Calculated properties

1. RuY$_3$Ba (space group No. 51): DFT (r2SCAN) volume 33.8 Å³/atom
2. Ni$_6$MoHf (space group No. 187): DFT (r2SCAN) volume 12.1 Å³/atom
3. CoTi$_2$Ge$_2$ (space group No. 12): DFT (r2SCAN) volume 14.7 Å³/atom
4. ScYCa$_2$Te$_4$ (space group No. 10): r²SCAN+rVV10 volume 29.1 Å³/atom